Simulation summary

Within DFT-PBEsol, lonsdaleite (carbon) [#194] is found to have an elastic constant C13 of 18.91 GPa, an elastic constant C33 of 1337 GPa, an elastic constant C44 of 461.9 GPa, a Poisson's ratio (Hill average) of 0.076, a Vickers hardness (empirical estimate) of 80.44 GPa and a longitudinal speed of sound in a polycrystal of 18.12 km/s. When C (diamond, Fd-3m) is measured, the Poisson's ratio is 0.07 (CVD), the Vickers hardness is 100 GPa (nominal value) and the longitudinal speed of sound is 18350 m/s (293 K).
Within DFT-PBEsol, SnIn₃Pd₂Cu₂ [#25] is found to have a calculated band gap of 0.00 eV.
Ag₂KPCl₆ [#146] was studied in hybrid DFT (HSE06), where its volume equals 31.8 Å³ per atom.
AlCo₇ [#225] was studied in PET-OMat-S (machine-learned potential), where its bulk modulus equals 150 GPa.
Within DFT-PBEsol, Ag₂AuTe₂ [#12] (under biaxial strain of -1.2% in the (010) plane) is found to have a longest distance from Au to its first shell of neighbours of 2.983 Å and a strain normal to the (010) plane of 0.708 %.
VPt2Se3Te3 [Cm] was studied in rev-vdW-DF2, where its formation energy equals -0.33 eV per atom.
Within DFT (r2SCAN), Ta4GaGeC2 [P-6m2] is found to have a density of states within about 0.2 eV of the Fermi level of 0.350 states/eV per atom.
Ru2CoNi2Al3 [R3m] was studied in hybrid DFT (HSE06), where its calculated band gap equals 0.00 eV.